Computed values

Formula	Symmetry	System	Theory	Remark	Result
CH$_{3}$CH$_{2}$OH* → CH$_{3}$CH$_{2}$O* + H* on acac-precovered Mo(110) (2.3 acac/nm²)	-	1.75 nm² cell, acac: acetylacetonate	harmonic transition-state theory on r2SCAN+rVV10//rev-vdW-DF2	the same calculation in rev-vdW-DF2 missed its lab check on clean surfaces' barriers; the layer has a lower arrangement that the search missed; the barrier may be too high, as the path starts above the reactants' lowest state	base-10 logarithm of the forward reaction rate constant in s⁻¹ at 200 °C 7.9; base-10 logarithm of the forward reaction rate constant in s⁻¹ at 300 °C 8.8; base-10 logarithm of the forward reaction rate constant in s⁻¹ at 400 °C 9.5; log10 of the reverse rate constant in s⁻¹ at 300 °C, per site at unit coverages -5.9
molybdenum mononitride	Pnma, No. 62	S interstitial defect, another low-energy configuration, substitutional S on the N sublattice with the ejected N left off-lattice, S with 6 Mo and 6 N neighbors and 0.06 Å from the closest N site of the perfect crystal	r2SCAN+rVV10 on rescaled r2SCAN geometries	not checked against measurements; the small cell strains the interstitial, raising its energy	ΔE without ZPE vs. the lowest-energy r2SCAN site (S next to 6 Mo and 7 N, host N off-lattice) 0.05 eV
Sc on the Zn site at the 180° domain boundary on the (21$\bar{3}$0) plane in wurtzite ZnO	-	IDB* with kinks 2.5 u.c. apart, migration step = shift of the existing kinks, q = +1, A$_{wall}$ = 89 Å² per defect	PBEsol on r2SCAN+rVV10 geometries	not checked against measurements; uncorrected for its images' field, which can attract the wall	domain-wall binding energy of the defect (positive = bound) 0.061 eV; energy difference between the two domains (absolute value) 0.000 eV
zinc-blende gallium arsenide	F$\bar{4}$3m, No. 216	S substitutional on As adjacent to a vacancy on the Ga sublattice, charge 0, spin 1, about Cs symmetry, nucleus: Ga with 4 As at 2.46 to 2.48 Å, 4.5 Å from the atom with the most spin, mean of 2 alike	PBEsol on HSE06 geometries	the ground state is unsure	Voronoi atomic spin population ρ 0.028 electrons
TiN	Fm-3m	cleavage through a sheet of Pt on Ti sites in the (100) plane, 2.79 Pt per nm² or 1 per 4 primitive cells of the plane, neutral cell, cut between atomic planes 2.12 Å apart, with Ti and N outermost on both sides	DFT (r2SCAN)	-	traction at a rigid opening displacement of 2.2 Å 3.20 GPa
near-interface Zn_Al in an a-Al$_{2}$O$_{3}$/a-In$_{3}$GaZn$_{2}$O$_{8}$ stack	-	d = 2.3 Å from interface 2 into a-Al$_{2}$O$_{3}$, local coordination 4 × O	HISS	one site in one model; shallow levels aren't counted	equilibrium charge state for E$_{F}$ = E$_{VBM}$ of a-In$_{3}$GaZn$_{2}$O$_{8}$ 0.00 e; stable charge state with the Fermi level at the conduction band minimum of a-In$_{3}$GaZn$_{2}$O$_{8}$ -1 e
transition state of the gas-phase abstraction Ni(dmap)2 + CH3 → Ni(CH3N(CH3)CH2C(CH3)O)(dmap) + CH4	-	doublet path; dmap: 1-dimethylamino-2-propoxide	ωB97X-D3(BJ)	-	imaginary-mode wavenumber (magnitude) 1072 cm⁻¹; overall charge on the first reactant's atoms by Hirshfeld (stockholder) partitioning 0.06 e; net spin population (α − β) on the first reactant moiety 0.40
interstitial O in non-crystalline In-Ga oxide of metal ratio In:Ga = 1:5	-	site where the 0 charge state forms a peroxide anion, each O coordinated to two Ga, at 1.97 and 2.01 Å for one O and 1.92 and 2.02 Å for the other	HISS	a learned potential made the glass; not checked against measurements, and a related check on crystals missed; a single hole may be bound too weakly; one site in one model; includes a lasting rearrangement of the glass; a lower form of another sort isn't counted	effective two-electron correlation energy (U_eff) -2.20 eV
SiH3CH3 adsorbed on Si-terminated MnP-type RhSi(011) (axes b < a < c) precovered with 8.8 CH3 per nm²	-	lateral cell area: 1.58 nm²	RPBE//rev-vdW-DF2	the same calculation in rev-vdW-DF2 missed its lab check on clean surfaces; the layer rearranges into a lower form than its reference; the search may have missed a lower arrangement of the layer; it binds differently on the clean surface	adsorption energy penalty vs. the clean surface (positive = weaker binding) -0.05 eV
Ge (Fd-3m) with V on 3.12% of the Ge sites (1.4×10²¹ cm⁻³)	-	periodic array of neutral dopants, at the undoped r2SCAN lattice, no spin-orbit coupling, conduction band edge taken at L	HSE06 on r2SCAN geometries	this method missed its lab check	BM shift (undoped host, RBA, same hole density p) 0.883 eV; plasma effective mass of holes (undoped host, rigid bands, same carrier density) 0.318 m₀; unscreened plasma frequency ħω_p (rigid-band model of the undoped host, same hole density) 2.44 eV
amorphous ZrO$_{2}$ film on amorphous SiO$_{2}$	-	O atom (bonded to 2 Zr at 1.90 to 2.00 Å with an angle of 120°; 2.4 Å from the defect's centre; 0.2 Å into the amorphous SiO2 from the interface) at interstitial H (charge -1; 2.5 Å into the amorphous SiO2 from the interface) in a stack	PBEsol ΔSCF on HSE06 geometries	atoms' shifts narrowly missed their lab check; one small model of the interface; includes this model's interface dipole	ΔE$_{B}$(O 1s) referenced to the average line position inside the a-ZrO$_{2}$ layer without the defect -0.96 eV; O 1s initial-state shift with respect to the average binding energy in the interior of the amorphous ZrO$_{2}$ without the defect -1.04 eV; O 1s final-state shift, referenced to the mean peak position in the interior of the pristine amorphous ZrO$_{2}$ 0.08 eV
monoclinic hafnia	P2$_{1}$/c, No. 14	Ca substitutional on Hf adjacent to a W substitutional on Hf, charge -2, spin 1, about C1 symmetry, nucleus: O with 2 Hf at 2.04 to 2.09 Å and 1 W at 2.07 Å, 2.07 Å from the atom with the most spin	r2SCAN on HSE06 geometries	-	nuclear quadrupole coupling constant of ¹⁷O -2.74 MHz; Voronoi atomic spin population ρ 0.081 electrons
rutile TiO2 with 4 Mg for Ti and 8 Sb for Ti in 12 formula units	-	lowest arrangement found, stress-free, space group P42/mnm, the ideal rutile cell's axes a ≤ b, single domain at 0 K and fixed strain	r2SCAN+rVV10 with PBEsol's Born charges and ε∞	this method missed its lab check; undoped rutile TiO2 comes out much too soft	average total (electronic + ionic) dielectric constant 10.3; total (electronic + ionic) dielectric constant along a 10.9; static ε$_{r}$ along b 10.9; static ε$_{r}$ along c 9.04
amorphous HfO$_{2}$ film on amorphous InGaZnO$_{4}$	-	O atom (bonded to 1 Ga at 1.84 Å and 2 In at 2.12 to 2.17 Å; 5.5 Å from the defect's centre; 3.4 Å into the amorphous InGaZnO4 from the other interface) at an O vacancy (charge 0; 6.5 Å into the amorphous InGaZnO4 from the interface) in a stack	HSE06 ΔSCF	atoms' shifts narrowly missed their lab check; one small model of the interface	O 1s binding energy shift with respect to the same atom without the defect -0.09 eV
a 6-atom Zn cluster on Si(100)-(2×1), with one H on each dimer atom	-	unreacted with the surface	DFT-PBEsol	the same calculation in r2SCAN+rVV10 missed its lab check; a lower flat form between the capping groups may have been missed; a larger cell may hold a lower, longer shape; rests on an intact structure that is metastable against reacting with the surface; the flat form isn't level	energy change on going from the flat-lying to the heaped or upright form -0.84 eV
cubic Y2O3	Ia-3	F on O's site next to Si on Y's site, charge -2, on the Y site with 6 O at 2.25 to 2.33 Å	DFT (r2SCAN)	such values missed their lab check, which had only other elements	initial-state ΔBE(Y 3d) w.r.t. perfect crystal (one atom at r = 2.7 Å from defect center, 3rd highest value of 3 site types at this r) -0.44 eV; initial-state Y 3d core-level shift (ΔBE) from pristine bulk for one atom in the shell 2.7 Å from the defect center, ranked 2nd of the shell's 3 site classes by decreasing value -0.36 eV; initial-state Y 3d ΔBE referenced to the defect-free host (1 atom, distance to defect center 2.7 Å, algebraic maximum over 3 nonequivalent sites at that distance) -0.24 eV; initial-state shift in Y 3d core-electron binding energy (ΔCEBE) from its perfect-crystal value, for a single atom 3.7 Å from the defect center -0.62 eV; initial-state shift in Y 3d core-electron binding energy (ΔCEBE) from its perfect-crystal value, for a single atom 3.9 Å from the defect center -0.52 eV; Y 3d binding energy shift from the defect-free crystal in the initial-state approximation, for one atom 4.3 Å from the defect centre (lower value of 2 site types at this distance) -0.82 eV
monoclinic zirconium dioxide	-	La substitutional on Zr adjacent to a Ta substitutional on Zr, charge +1, spin 1/2, about C1 symmetry, nucleus: O with 3 Zr at 2.06 to 2.16 Å, 2.79 Å from the atom with the most spin	hybrid DFT (HSE06)	a lower, rearranged state exists	oxygen-17 hyperfine interaction tensor eigenvalue closest to zero 0.04 MHz; ¹⁷O principal hyperfine coupling constant (middle by magnitude) -0.09 MHz; largest-magnitude principal value of the ¹⁷O hyperfine tensor -11.4 MHz; A$_{iso}$^core(¹⁷O) 3.02 MHz
amorphous In-Zn oxide (In:Zn = 1:1)	-	O atom (neighbours Zn at 1.99 Å (which has 4 O), In at 2.13 Å (5 O), In at 2.14 Å (5 O), In at 2.15 Å (5 O); 2.81 Å from the defect) at an O vacancy (charge +2; the missing O was bonded to 3 In and 1 Zn; nearest metals In at 2.0 Å, Zn at 2.2 Å, In at 2.4 Å, In at 2.5 Å and In at 3.5 Å)	r2SCAN ΔSCF	not checked against measurements; a learned potential made the glass; without the cell's charged background, about 0.2 eV higher per unit of positive charge	O 1s core-level binding energy shift relative to the O average in the defect-free film 0.86 eV
heavily Be-doped 4H-SiC (P6_3mc) with 6.25% substitution on the C sublattice (3.0×10²¹ cm⁻³)	-	ordered neutral k-site dopants, 4 Si neighbors, undoped-host lattice (r2SCAN), site sym. 3m, w/o SOC	HSE06 on r2SCAN geometries	not checked against measurements	computed host bandgap before doping 3.137 eV
amorphous InGaO_x (In/Ga = 1/2)	-	O atom (bonded to 1 In and 2 Ga; 3.02 Å from the defect) at interstitial H (charge +1; as a hydroxyl; nearest metals Ga at 2.5 Å, Ga at 2.7 Å, Ga at 2.7 Å, In at 2.7 Å and Ga at 3.3 Å)	DFT (r2SCAN)	not checked against measurements; a learned potential made the glass; without the cell's charged background, about 0.2 eV higher per unit of positive charge; with the core hole its sign may differ	initial-state chemical shift of the O 1s binding energy from its mean in the defect-free film 0.05 eV; O 1s binding energy shift without final-state effects, relative to the same atom in the absence of the defect 0.20 eV
amorphous In-Ga-Zn-O (In:Ga:Zn = 1:3:6)	-	O atom (bonded to 1 In, 1 Ga and 2 Zn; 2.80 Å from the defect) at interstitial H (charge +1; as a hydroxyl; nearest metals Ga at 2.4 Å, Ga at 2.5 Å, Zn at 2.6 Å, Zn at 2.7 Å and Ga at 2.9 Å)	HSE06 on r2SCAN geometries	such values missed their lab check; a learned potential made the glass	¹⁷O quadrupole coupling constant (C_Q) -2.11 MHz
bare Ru(0001) surface	-	one impact of a neutral 50 eV Ar atom, at normal incidence, aiming point 0.1 Å from the highest Ru atom, line of incidence 0.10 Å from surface Ru and 1.48 Å from Ru at a depth of 2.0 Å, substrate at 0 K	r2SCAN+rVV10 on r2SCAN geometries	not checked against measurements; one trajectory, not a mean	reaction energy for initial slab + free projectile → relaxed slab + outgoing species at rest 8.36 eV
hexagonal lanthana	-	Hf substitutional on La adjacent to an Y substitutional on La, charge +1, on the O site with 4 La at 2.37 to 2.45 Å, atom: O with 1 Hf at 2.16 Å, 1 Y at 2.54 Å and 3 La at 2.62 to 3.00 Å, 2.2 Å from the defect	PBEsol ΔSCF on r2SCAN geometries	such values missed their lab check	O 1s XPS chemical shift vs. the equivalent site in the defect-free crystal 0.48 eV; O 1s XPS chemical shift vs. the mean of all oxygen sites in the defect-free crystal 0.23 eV
peracetic acid (PAA) oxidation of the Si–Si bond of the Si model cluster Si(OH)$_{3}$–Si(SiH$_{3}$)$_{3}$ in aqueous solution	-	stepwise oxidation mechanism, 3 additional explicit waters, etchant concentration 1 mol/L	LC-ωPBE-D3(BJ)/SMD//B3LYP-D4	this method missed its lab check	relative Gibbs energy of the pre-reactive complex (25 °C, separated reactants as zero) 13.6 kJ/mol; relative Gibbs energy of TS1 (Si-O bond forming and H transfer, 25 °C, separated reactants taken as zero) 72.9 kJ/mol; free energy of intermediate 1 (adduct) at 25 °C with respect to the separated reactants 69.8 kJ/mol; Gibbs free energy of the second intermediate (adduct) relative to the separated reactants at 25 °C 50.5 kJ/mol; relative free energy of the third TS with respect to the separated reactants, Si-O forms, Si-Si breaks, O-O breaks and H transfers, 25 °C 84.3 kJ/mol; G(product complex) − G(separated reactants) at 25 °C -495.6 kJ/mol